First-principles data

Cu1 O4 Pb2 Zn1 (P4/mmm, No. 123) by PBE => mean atomic volume 16.5 Å³ per atom